Computed values

We ran r²SCAN on AlN (P63mc) with C on 1.39% of the Al sites (6.7×10²⁰ cm⁻³) (periodic array of neutral dopants, at the undoped r2SCAN lattice, site symmetry m, no spin-orbit coupling) (remark: not checked against measurements; another form is close in energy, and other methods may prefer it) and found that its theoretical mean energy of the second-lowest majority-spin impurity band in the gap (above the valence band edge) is 2.63 eV, its theoretical bottom of the second-lowest majority-spin impurity band in the gap (above the valence band edge) is 2.61 eV, its theoretical top of the second-lowest majority-spin impurity band in the gap (above the valence band edge) is 2.64 eV, its filling of the second-lowest majority-spin impurity band in the gap is 100 %, its share on C of the second-lowest majority-spin impurity band in the gap is 50 % and its share on C's neighbors of the second-lowest majority-spin impurity band in the gap is 24 %.
When Zn2SnO4 (P4122):Ta_Zn 6.25%, 1.5×10²¹ cm⁻³ (r2SCAN cell dimensions of the dopant-free crystal, periodic neutral dopants on 6-coordinate sites with O ligands, local point group 1, spin-orbit effects excluded) is calculated with r²SCAN (remark: not checked against measurements; its carriers are neither clearly free nor bound), the theoretical mean energy of the second-lowest majority-spin impurity band in the gap (above the valence band edge) is 1.71 eV, the theoretical bottom of the second-lowest majority-spin impurity band in the gap (above the valence band edge) is 1.34 eV, the theoretical top of the second-lowest majority-spin impurity band in the gap (above the valence band edge) is 1.81 eV, the filling of the second-lowest majority-spin impurity band in the gap is 100 %, the share on Ta of the second-lowest majority-spin impurity band in the gap is 8 % and the share on Ta's neighbors of the second-lowest majority-spin impurity band in the gap is 32 %.
When InGaZnO4 (R3m) containing 1.4×10²¹ cm⁻³ of Re_Zn defects (11.1% of Zn sites) (structure with Ga and Zn occupying different layers, periodically repeated neutral dopant, undoped r2SCAN lattice parameters, site symmetry 1, scalar-relativistic) is calculated with LAK on r2SCAN geometries (remark: not checked against measurements; another form is close in energy, and other methods may prefer it), the theoretical mean energy of the second-lowest majority-spin impurity band in the gap (above the valence band edge) is 1.21 eV, the theoretical bottom of the second-lowest majority-spin impurity band in the gap (above the valence band edge) is 1.19 eV, the theoretical top of the second-lowest majority-spin impurity band in the gap (above the valence band edge) is 1.23 eV, the filling of the second-lowest majority-spin impurity band in the gap is 100 %, the share on Re of the second-lowest majority-spin impurity band in the gap is 66 % and the share on Re's neighbors of the second-lowest majority-spin impurity band in the gap is 21 %.
When diamond (Fd-3m) with In on 1.56% of the C sites (2.8×10²¹ cm⁻³) (periodic array of neutral dopants, at the undoped r2SCAN lattice, no spin-orbit coupling) is calculated with r²SCAN (remark: not checked against measurements; the valence band edge is ill-defined), the theoretical mean energy of the second-lowest majority-spin impurity band in the gap (above the valence band edge) is 0.67 eV, the theoretical bottom of the second-lowest majority-spin impurity band in the gap (above the valence band edge) is 0.49 eV, the theoretical top of the second-lowest majority-spin impurity band in the gap (above the valence band edge) is 0.99 eV, the filling of the second-lowest majority-spin impurity band in the gap is 99 %, the share on In of the second-lowest majority-spin impurity band in the gap is 24 % and the share on In's neighbors of the second-lowest majority-spin impurity band in the gap is 34 %.